Calculated properties

- Mg2BaS3 in Immm, #71, neutral antisite sulfur on the magnesium sublattice (SMg), 30-atom cell, from the pure elements: vdW-DF2 formation energy 4.43 eV
- GaSeF in Pnnm, #58, two-dimensional (2D) nanosheet, 2 layers: HSE06+D3 ionization energy 8.43 eV
- Rh2Pt2Ca3Ge4 in C2/m, #12: r2SCAN+SOC density of states within about 0.4 eV of the Fermi level 0.377 states/eV per atom
- Al2CoIr, (110) slab, about 10 Å thick, with Ge for the outermost Al: HSE06 (remark: doubtful) work function 4.96 eV
- BiSn7Ni6 in Pm, #6, gallium replacing tin (GaSn) (site 5 of 7), 1 in 14: LDA (remark: doubtful: it includes the strain energy of another functional's geometry) substitution energy -0.05 eV
- PdY2Ge2 in P4/mbm, #127: HSE06 density of states within about 0.4 eV of the Fermi level 0.473 states/eV per atom
- ecandrewsite (TiZnO3): GGA-PBEsol shear modulus (Hill average) 58.69 GPa, Young's modulus (Hill average) 159.7 GPa, elastic constant C11 337.4 GPa, elastic constant C12 174.9 GPa, elastic constant C13 116.3 GPa, elastic constant C33 260.0 GPa
- ZnNiIrSr (11-20) surface in R3m, #160, 4.2 Å film: r²SCAN density of states within about 0.2 eV of the Fermi level 0.672 states/eV per atom
- Ba2SrMg in P4mm: BEEF-vdW density of states within about 0.2 eV of the Fermi level 1.386 states/eV per atom, mean Fermi velocity 2.488 10⁵ m/s
- Ce3CoAlS7 in P63: TM (remark: doubtful) density of states within about 0.4 eV of the Fermi level 0.793 states/eV per atom, largest spin moment on one atom 1.747 μB
- RuTa (010) surface in Cmmm, #65, 10.1 Å film: HSEsol computed band gap 0.00 eV
- Ag6RbCsTe4 in C2/m, #12: HSE06 computed band gap 2.73 eV
- Al5Co2Ta in P2/m, #10: r2SCAN+rVV10 volume 13.9 Å³ per atom
- RuLaSi2 in P2_1/m, #11, palladium replacing ruthenium (PdRu), 1 in 8: HSE06 substitution energy -0.05 eV
- GaPdRuHf (100) surface in I-4m2, #119, 10.5 Å film: GGA-PBEsol work function 4.27 eV
- MgPbSe2 in C2/m, P substituting for Se (next to 3 Mg and 3 Pb), 1 in 16: SevenNet-l3i5 (machine-learned potential) substitution energy 1.51 eV
- CrPrO4 (110) surface in I4_1/amd, #141, 10.2 Å film: GGA-PBEsol work function 4.57 eV
- Sn2ZrHfS8 in I-4m2, #119: GGA-PBEsol electron effective mass 0.15 electron masses
- PdFr2H6 (110) surface in Fm-3m, #225, 6.4 Å film: HSE06 computed band gap 4.44 eV
- Ga2Zn2Ag7 (010) surface in Imm2, #44, 5.9 Å film: vdW-DF2 work function 4.57 eV
- Sr2AlTe4 in P21/m: PET-OMAD-S (machine-learned potential) volume 32.4 Å³ per atom
- Zr2TiGa2 in C2/m, Ta substituting for Ti, 1 in 7: PET-OMat-S (machine-learned potential) substitution energy 0.41 eV
- GeSi2 in P2/m, #10, neutral silicon vacancy (VSi) (next to 2 Ge and 2 Si), 48-atom cell: r²SCAN mean outward shift of the defect site's first shell of neighbours -0.228 Å, largest shift of a host atom 0.482 Å
- PtRbF6 in R-3m, #166: r²SCAN lattice constant a 7.682 Å, lattice constant c 7.510 Å, density 5.122 g/cm³, mean distance to the nearest neighbour 2.032 Å, mean distance from Rb to its 12 nearest neighbours 2.972 Å
- Ga3RuSc3Ge2 in P31m, #157, titanium replacing scandium (TiSc), 1 in 9: r²SCAN lattice constant a 6.642 Å, lattice constant c 4.051 Å, mean distance from the doped site to its 15 nearest neighbours 3.090 Å, change in volume per atom -1.120 %
- Al2Ga2NP3 (010) surface in Cm, #8, 5.5 Å film: r2SCAN+SOC computed band gap 0.89 eV
- chalcopyrite CuBSe2 in I-42d, Pt substituting for Cu, 1 in 10: r2SCAN+rVV10 net spin moment of the cell 1 μB, largest spin moment on one atom 0.393 μB
- IrRhGe4 in I41/amd, (110) surface, 6.2 Å film: r²SCAN mean distance to the nearest neighbour 2.501 Å, distance between the film's outermost nuclei 4.200 Å, shortest distance between two atoms 2.463 Å
- SnVS4 (110) surface in Imma, #74, 4.9 Å film: GGA-PBEsol magnetic moment 0.04 μB per atom
- Rh2Co3Ni in P3m1: GGA-PBEsol magnetic moment 1.04 μB per atom
- TiNiCu2, (001) film, about 10 Å thick ({001} on the underlying tetragonal axes), with Ag for the outermost Cu: GGA-PBEsol computed band gap 0.00 eV
- Al2ZnCuY in I4mm, #107, neutral antisite aluminum on the yttrium sublattice (AlY), 25-atom cell, from the pure elements: GGA-PBEsol formation energy 3.09 eV